Task: estimate the HSE06 result for a (010)-oriented triclinic La2O9W2 surface (terminated by W over 2 O, from the bulk band edges).
Answer: ionisation energy 8.31 eV

Task: estimate the HSE06 result for the (010) surface of CaGe2O5 (space group Pbam) (ending in half a plane of Ge2O2 over O, from the bulk band edges).
Answer: ionisation energy 9.19 eV

Q: What does HSE06 give for the (110) surface of MnSc2S4 (space group Fd-3m) (ending in half a plane of S over half a plane of Sc, half a plane of S and MnScS2, from the bulk band edges)?
A: The ionisation energy is 6.65 eV.

Task: estimate the HSE06 result for a (10-11)-oriented MnO8S2Sr surface (space group R-3) (terminated by O over a half layer of Mn and O, from the bulk band edges).
Answer: ionisation energy 7.94 eV

Task: estimate the HSE06 result for a (101)-oriented n = 2 Ruddlesden–Popper Ba3Hf2S7 surface (terminated by a half layer of S over HfS, S and Ba, from the bulk band edges).
Answer: ionisation energy 5.64 eV

Task: estimate the HSE06 result for a (010)-oriented Ge5STe4 surface (space group Imm2) (terminated by GeS over Ge, from the bulk band edges).
Answer: ionisation energy 4.26 eV

Task: estimate the HSE06 result for the (201) surface of CuO (space group P42/mmc) (ending in Cu over O, from the bulk band edges).
Answer: ionisation energy 6.71 eV
As measured, CuO (C2/c) has an ionisation energy of 5.3 eV.

Q: What does HSE06 give for the (01-120) surface of CdAl4Sb4S (space group R3m) (ending in Al4Sb4 over CdS, from the bulk band edges)?
A: The ionisation energy is 5.08 eV.